Computed values

SevenNet-l3i5 (machine-learned potential) predicts that orthorhombic La3Fe2Sn7 (space group Cmmm) has a formation energy of -0.50 eV/atom.
r2SCAN+D3(BJ) gives monoclinic V4SeS3Te4 (space group Cm) a mass per unit volume of 5.620 g/cm3, a mean nearest-neighbour distance of 2.454 Å, a unit-cell parameter a of 12.22 Å, a cell parameter along the b axis of 6.859 Å, a c lattice constant of 8.445 Å and an angle β between the conventional lattice vectors a and c of 132.0 degrees.